{"formula": "amorphous InGaZnO_x (In/Ga/Zn molar ratio 1/2/1)", "case": "O atom (bonded to 1 In and 3 Zn; 3.29 Å from the defect) at interstitial H (charge +1; as a hydroxyl; nearest metals Zn at 2.4 Å, Ga at 2.4 Å, In at 2.6 Å, In at 2.6 Å and In at 2.7 Å)", "xc": "r2SCAN", "remark": "not checked against measurements; a learned potential made the glass; without the cell's charged background, about 0.2 eV higher per unit of positive charge; with the core hole its sign may differ", "O 1s binding energy shift without final-state effects, relative to the O average in the defect-free film [eV]": 0.48, "change in the atom's initial-state O 1s binding energy on introducing the defect [eV]": 0.12}